Computed values

formula, symmetry, functional, bulk modulus [GPa]
intermetallic Sc2Mg3Sn3, P6_3/mcm, r²SCAN, 55
sodium copper titanium oxide NaCuTiO3, C2/m, r²SCAN, 56